First-principles data

Σ3 (111)[1-10] symmetric tilt grain boundary (coherent twin) in fcc Ag
functional: r²SCAN
shortest Ag–Ag interatomic distance: 2.90 Å